DFT results

Calculations on the reaction [C2F3O2]* + Mo(CO)6 → [C2F3O2]Mo(CO)5* + CO at a full inhibitor layer of CF3COOH (bound by CF3COOH + OH* → C2O2F3* + H2O; 3.6 per nm²) on a-Al2O3 slab with 7.2 surface OH per nm² (in-plane cell area 1.11 nm²) with rev-vdW-DF2//r2SCAN+rVV10 (remark: not checked against measurements; one patch of a glass that a learned potential made; the separated products may be too high; the slab has a lower form) yield a reaction energy from the separated reactants to the separated products of 0.92 eV.
Calculations on the gas-phase reaction Al(C2H5)2(MeCp) → AlH(C2H5)(MeCp) + C2H4 with r2SCAN+rVV10//PBE0-D3(BJ) (remark: the same calculation in ωB97M-V missed its lab check) yield an enthalpy of reaction at 298 K of 119.8 kJ mol⁻¹.
Calculations on a freestanding (100) thin film (t = 0.83 nm) of orthorhombic IrSi (space group Pnma) (9 atomic layers thick, terminated on each side by Si 1.00 Å above the next Ir plane before relaxation, current in the [001] direction at 300 K) with PBEsol on rescaled r2SCAN geometries (remark: not checked against measurements) yield a ballistic conductance per unit width of 6.35 G₀/nm, a ballistic conductance per unit area of 0.593 ×10¹⁵ S/m², a ballistic conductance per unit area relative to bulk of 1.80 and an electrical conductivity normalized to the bulk value for the same constant relaxation time of 1.74.
With B2GP-PLYP-D3(BJ)//ωB97X-D3(BJ), we obtain for the gas-phase dissociative ionization e⁻ + Bi(OMe) → Bi + OCH3⁺ (rearranged) + 2 e⁻ (remark: not checked against measurements) a thermodynamic threshold energy at 0 K of 9.41 eV.
With B3LYP-D4/C-PCM, we obtain for the aqueous cleavage of the Si-Si bond of SiF-Si across the dimer of a nine-atom cage cut from Si(100) and capped with H (a cluster model of silicon) by F⁻ (with 3 extra explicit water molecules and 1 M etchant, via an associative route) (remark: this method missed its lab check) a Gibbs free energy increase at 25 °C between the two points that define the ωB97M-V barrier of 62.5 kJ mol⁻¹.
Calculations on an isolated pair of neutral K and Cr atoms (lowest electronic state found, relative to the separate atoms) with scalar-relativistic LDA (remark: not checked against measurements) yield a V(r = 0.5 Å) of 901.3 eV, a V(r = 0.6 Å) of 526.7 eV, a V(r = 0.7 Å) of 300.3 eV, a V(r = 0.8 Å) of 174.4 eV, a V(r = 0.9 Å) of 109.5 eV and a V(r = 1 Å) of 72.44 eV.
With DFT (r2SCAN), we obtain for Ru incorporated on the Si sublattice in 4H-SiC (energetically preferred configuration in each charge state) (remark: not checked against measurements) a trace of the relaxation volume tensor for q = +1, E_F at the VBM of 4.6 Å³, a relaxation volume in charge state +1 with the Fermi level at the conduction band minimum of 5.0 Å³, a change in formation energy per unit tensile biaxial strain in the (001) plane for charge state +1 with the Fermi level at the valence band maximum of -154 meV/%, a strain sensitivity of the defect formation energy under [100] uniaxial tensile stress, signed minimum over orientations (q = +1, Fermi level at VBM) of -62 meV/% and a max ∂E_form/∂ε for [100] uniaxial stress, tension positive, maximum taken over orientations, charge state q = +1, ε_F = VBM of -62 meV/%.
Calculations on the reaction Al* + 3 F* + SiBr4(g) → Al vacancy + AlF2Br(g) + SiFBr3(g) at a top Al atom (originally bonded to 5 F) on amorphous-phase AlF3 (1.39 nm² slab cell) with ωB97M-V//r2SCAN+rVV10 (remark: r2SCAN+rVV10 missed its lab check on which materials etch; one site of one small amorphous model) yield an overall energy of reaction per atom etched of 3.88 eV.
With hybrid DFT (HSE06), we obtain for Ta in an interstitial position in monoclinic HfO2 (space group P2_1/c) (charge 0, spin 1/2, about C1 symmetry, nucleus: O with 4 Hf at 2.11 to 2.26 Å, 3.29 Å from the atom with the most spin) a p-projected spin magnetization within the atom's PAW sphere of 0.014 electrons.
Calculations on an In atom (with a share of the trapped electrons; neighbours O at 2.03, 2.17 and 2.17 Å; nearest metal In at 2.67 Å; 4.28 Å from the defect) at interstitial H (charge -1; as a hydroxyl; nearest metals Zn at 2.5 Å, Ga at 2.6 Å, Zn at 2.6 Å, Zn at 2.6 Å and In at 2.7 Å) in amorphous In-Ga-Zn-O (In:Ga:Zn = 3:1:2) with DFT (r2SCAN) (remark: not checked against measurements; a learned potential made the glass; it may ionize in a larger cell; metals trap two of the electrons, and in HSE06 such forms are almost never as stable as charge +1; includes a lasting rearrangement of the glass; without the cell's charged background, about 0.2 eV higher per unit of positive charge; with the core hole its sign may differ) yield an initial-state In 1s core-level shift (CLS) from the mean In binding energy in the defect-free film of 0.31 eV and an initial-state chemical shift of the In 1s XPS binding energy from the same atom's defect-free value of 0.08 eV.
With DFT (PBEsol), we obtain for the 8-formula-unit perovskite SrTiO3 cell containing 1 Zn and 2 Nb in place of Ti atoms (most favorable arrangement found, cell and ions relaxed, space group P1, referred to pseudo-cubic axes a ≤ b ≤ c) (remark: the same calculation in r2SCAN+rVV10 missed its lab check; functionals give different space groups; the cell is polar, so this may be a frozen ferroelectric's response; omits the quantum motion that keeps real SrTiO3 non-polar) a soft phonon frequency for polarization along a of 58 cm⁻¹, a soft phonon frequency for polarization along b of 58 cm⁻¹, a c-axis soft-mode frequency of 93 cm⁻¹, a relative contribution of the soft mode to the lattice dielectric constant along a of 0.59, a relative weight of the soft mode in the phonon part of the permittivity (E ∥ b) of 0.13 and a soft-mode share of the c-axis lattice permittivity of 0.13.
With hybrid DFT (HSE06), we obtain for the Li–F complex (Li_Zn–F_O) in monoclinic ZnGaInO4 (space group P2/m) (Ga and Zn ordered in rows, charge +1, spin 1/2, on the O site with 3 In and 1 Zn at a mean 2.12 Å, about Cs symmetry, nucleus: In with 6 O at 2.14 to 2.24 Å, 4.58 Å from the atom with the most spin, mean of 2 alike) (remark: the isotropic part lacks core polarization) an A(¹¹⁵In) principal value (smallest in magnitude) of -15.5 MHz, a ¹¹⁵In A-tensor principal component (middle in magnitude) of -16.7 MHz and a ¹¹⁵In HFC tensor principal value of greatest magnitude of -16.8 MHz.